Calculated properties

crystal & symmetry & case & experimental value & method & result \\
\hline
monoclinic Si2CGe & Cm & with +2% equibiaxial strain parallel to (10-10) in the ordered crystal's frame & - & DFT (PBE) & lattice constant a 5.891 Å; lattice constant b 3.535 Å; lattice constant c 6.099 Å \\
hexagonal TiCoSi & P-62m & - & - & DFT (PBE) & lattice constant a 6.024 Å; lattice constant c 3.715 Å; density 5.757 g/cm³; mean distance to the nearest neighbour 2.415 Å; shortest distance between two atoms 2.329 Å \\
tetragonal Li2CdGeSe4 & I-42m & zinc-on-cadmium substitution, 1-in-5 replacement & - & r2SCAN meta-GGA & lattice constant a 5.752 Å; lattice constant c 11.72 Å; mean distance from the doped site to its 4 nearest neighbours 2.492 Å; change in volume per atom -1.236 % \\
ZrNbW2N4 & Pmm2 & - & - & DFT (PBEsol) & lattice constant a 2.943 Å; lattice constant b 5.572 Å; lattice constant c 5.099 Å \\
FeCrO4 & - & sheet & - & DFT (PBEsol) & lattice constant a 2.818 Å; lattice constant b 4.925 Å; mean distance to the nearest neighbour 1.881 Å; height between the outermost atoms 1.898 Å; mean distance from Fe to its 6 nearest neighbours 1.882 Å \\
triclinic MgSi & P-1 & zinc-on-magnesium substitution (site 2 of 3), 1-in-18 replacement & - & DFT (PBEsol) & lattice constant a 4.379 Å; lattice constant b 6.205 Å; lattice constant c 8.930 Å; mean distance from the doped site to its 6 nearest neighbours 2.748 Å; change in volume per atom -0.713 % \\
Hf2Ag & I4/mmm & Sc substituting for Hf, 5.56% Sc & - & r2SCAN meta-GGA & lattice constant a 3.198 Å; lattice constant c 11.95 Å; mean distance from the doped site to its 12 nearest neighbours 3.090 Å; change in volume per atom 0.129 % \\
Hf2ZrTi2N5 & R-3m & C substituting for N (next to 6 Hf), 20% C & - & DFT (PBEsol) & lattice constant a 3.138 Å; lattice constant c 38.07 Å; mean distance from the doped site to its 6 nearest neighbours 2.245 Å; change in volume per atom 1.639 % \\
trigonal In4Se3S & P3m1 & - & - & PBE+D3(BJ) & lattice constant a 3.997 Å; lattice constant c 16.48 Å \\
AuAl & P21/m & - & density = 11 g/cm³ (distorted MnP (B31) type, X-ray density, Guinier X-ray diffraction) & DFT (PBE) & lattice constant a 6.351 Å; lattice constant b 3.487 Å; lattice constant c 6.412 Å; density 10.48 g/cm³; mean distance to the nearest neighbour 2.625 Å; β of the conventional cell 90.11 ° \\
orthorhombic ScTaGe4 & F222 & - & - & DFT (PBE) & lattice constant a 5.161 Å; lattice constant b 8.830 Å; lattice constant c 9.046 Å; density 8.321 g/cm³; mean distance to the nearest neighbour 2.698 Å; shortest distance between two atoms 2.690 Å \\
trigonal Hf2ZrS5Se & P3m1 & arsenic-on-sulfur substitution (site 4 of 5), 1-in-20 replacement & - & PBE+D3(BJ) & lattice constant a 3.621 Å; lattice constant c 17.43 Å; mean distance from the doped site to its 3 nearest neighbours 2.648 Å; change in volume per atom -0.283 % \\
LiAg3Cl4 & P-43m & Mg substituting for Ag, 8.33% Mg & - & DFT (PBE) & lattice constant a 5.923 Å; mean distance from the doped site to its 4 nearest neighbours 2.388 Å; change in volume per atom 0.421 % \\
tetragonal In2AlSb3 & I-4m2 & - & - & DFT (PBEsol) & lattice constant a 4.530 Å; lattice constant c 19.15 Å \\
La2YLuO6 & Cm & - & - & DFT (PBE) & lattice constant a 13.64 Å; lattice constant b 3.814 Å; lattice constant c 6.519 Å; density 7.067 g/cm³; mean distance to the nearest neighbour 2.294 Å; β of the conventional cell 117.9 ° \\
rhombohedral Zn2SSe & R3m & arsenic-on-sulfur substitution, 1-in-7 replacement & - & DFT (PBEsol) & lattice constant a 3.910 Å; lattice constant c 19.03 Å; mean distance from the doped site to its 4 nearest neighbours 2.397 Å; change in volume per atom 1.033 % \\